First-principles data

Within r²SCAN, Sr2LaRuO6 [P21/c] (at 300 K) is found to have a lattice thermal conductivity (a) of 2.1 W/(m K), a lattice thermal conductivity (b) of 2.0 W/(m K) and a lattice thermal conductivity (c) of 2.0 W/(m K).
SrTi4(PO4)6 [R-3] was studied in r²SCAN, where its percent change of axes for 1 percent of volume (a) equals 0.48 and its percent change of axes for 1 percent of volume (c) equals 0.05.
AgAl3As2Te2 [P-4m2] (at a temperature of 600 K) was studied in r2SCAN+rVV10, where its cubic forces at classical thermal displacements percent of harmonic equals 26, its four phonon percent of heat carrying phonons scattering equals 32 and its tunnelling percent of conductivity equals 11.
Ba2Mn2As2O [C2/m] was studied in r2SCAN and PBEsol+U, where its strongest infrared line equals 480 cm-1, its strongest infrared line's intensity equals 1263 km/mol, its total infrared intensity equals 2843 km/mol and its highest polar longitudinal frequency equals 527 cm-1.